First-principles data

* Sn2PtS3Se3 (space group Cm, No. 8), biaxially strained by +2% in the (001) plane: DD-r²SCANH theoretical minimum vertical band gap 1.790 eV